Computed values

Q: What does DFT-HSE06 give for the Cs<sub>2</sub>SnCl<sub>4</sub>Br<sub>2</sub> (100) surface (I4/mmm) (3.8 Å film)?
A: The electron affinity is 3.60 eV.

Q: What does DFT (LDA) give for a sheet of CdPSe2S (C2/m) (2 layers)?
A: The electron affinity is 4.51 eV.

Task: estimate the DFT-HSE06 result for a 2D sheet of AcFBrI (remark: doubtful).
Answer: electron affinity 2.66 eV

Q: What does DFT-HSE06 give for the (001) surface of GeSi3 (Pmmn) (16.4 Å film, hydrogen-capped)?
A: The electron affinity is 3.65 eV.

Q: What does DFT-r2SCAN give for the ordered Ga<sub>0.4</sub>Al<sub>0.6</sub>As<sub>0.8</sub>Sb<sub>0.2</sub> (010) surface (Imm2) (4.1 Å film)?
A: The electron affinity is 3.66 eV.

Q: What does DFT-PBEsol give for a neutral Si vacancy (VSi) (next to 4 Si) in a sheet of Si<sub>2</sub>Se (24-atom cell) (remark: doubtful)?
A: The electron affinity is 4.72 eV.

Task: estimate the DFT-PBEsol result for a 2D sheet of At<sub>2</sub>Br.
Answer: electron affinity 4.70 eV

Q: What does HSEsol give for the (100) surface of Na3BrI2 (Immm) (11.0 Å film)?
A: The electron affinity is 2.16 eV.

Q: What does HISS give for the ordered In<sub>0.2</sub>Al<sub>0.8</sub>P<sub>0.8</sub>As<sub>0.2</sub> (11-20) surface (R3m) (4.0 Å film)?
A: The electron affinity is 3.47 eV.

Q: What does r2SCAN+D3(BJ)-ATM give for the (110) surface of CaHe2ZrF6 (Fm-3m) (6.0 Å film)?
A: The electron affinity is 2.04 eV.

Task: estimate the DFT (LDA) result for the ordered Ga<sub>0.6</sub>Al<sub>0.4</sub>P<sub>0.6</sub>Sb<sub>0.4</sub> (11-20) surface (R3m) (8.1 Å film).
Answer: electron affinity 4.25 eV

Task: estimate the DFT-PBEsol result for the Ga<sub>3</sub>N<sub>2</sub>P (10-10) surface (P31m) (10.2 Å film).
Answer: electron affinity 4.36 eV

Task: estimate the BEEF-vdW result for the Fr<sub>3</sub>IrF<sub>6</sub> (110) surface (Fm-3m) (13.6 Å film) (remark: doubtful: the cells may differ in a second way, such as a distortion that only some of them made, so their differences needn't come from the stated change).
Answer: electron affinity 2.34 eV

Task: estimate the DFT (LDA) result for the ordered Cd<sub>0.5</sub>Hg<sub>0.5</sub>Se<sub>0.5</sub>Te<sub>0.5</sub> (11-20) surface (R3m) (8.9 Å film).
Answer: electron affinity 4.64 eV

Task: estimate the DFT-r2SCAN result for the ordered In<sub>0.75</sub>Ga<sub>0.25</sub>P<sub>0.25</sub>As<sub>0.75</sub> (010) surface (Cm) (6.3 Å film).
Answer: electron affinity 4.51 eV

Q: What does DFT-HSE06 give for the Mg<sub>2</sub>AgInSe<sub>4</sub> (010) surface (Cm) (8.5 Å film)?
A: The electron affinity is 3.97 eV.

Task: estimate the rVV10 result for a sheet of WMoS2Te2 (Pm) (1 layer).
Answer: electron affinity 3.87 eV

Task: estimate the DFT-PBEsol result for the (010) surface of InBiS2 (P21/m) (11.1 Å film).
Answer: electron affinity 4.77 eV

Q: What does DFT (LDA) give for the Si<sub>2</sub>CSn (100) surface (Fmm2) (16.5 Å film)?
A: The electron affinity is 4.30 eV.

Task: estimate the r2SCAN+rVV10 result for the Ca<sub>4</sub>PbTe<sub>5</sub> (100) surface (I4/mmm) (9.0 Å film).
Answer: electron affinity 3.16 eV

Q: What does DFT (LDA) give for the WZ AlAs (11-20) surface (18.0 Å film)?
A: The electron affinity is 4.07 eV.
Measurements on AlAs (F-43m) find an electron affinity of 3.5 eV (300 K).

Task: estimate the DFT-PBEsol result for a 2D sheet of ZrPt<sub>4</sub>S<sub>5</sub>Se<sub>5</sub> (Cm) (1 layer) (remark: doubtful).
Answer: electron affinity 4.81 eV

Task: estimate the DFT-PBEsol result for the ZnAl<sub>4</sub>As<sub>4</sub>Se (11-20) surface (R3m) (6.0 Å film).
Answer: electron affinity 4.99 eV

Task: estimate the r2SCAN+D3(BJ) result for the (010) surface of NaC (Immm) (13.5 Å film).
Answer: electron affinity 2.05 eV